Calculated properties

According to HSE06, Al on Si's site next to C on Si's site in alpha-quartz SiO2 [P3221] (net spin 1 μB at charge 0 and 0 μB at charge -1) has a ΔQ in the one-dimensional configuration coordinate diagram (0/-1) of 5.91 amu^½ Å and a largest shift in atomic position between the relaxed 0 and -1 charge states of 0.68 angstrom.